DFT results

| Crystal | Space group | Theory | Result | measured |
|---|---|---|---|---|
| Bi4Te | Cm | r²SCAN+rVV10 | volume 35 Å³ per atom | - |
| monoclinic Re2U2C3 | C2/m | r²SCAN | bulk modulus 183 GPa | - |
| rhombohedral Ta3CsO8 | R-3m | HSE06 | volume 16 Å³ per atom | - |
| Li2TiO3 | Imm2 | r²SCAN+U | density 3.53 g/cm³; energy above competing phases 17 meV/atom | Li2TiO3 (C2/c): density = 3.43 g/cm³ |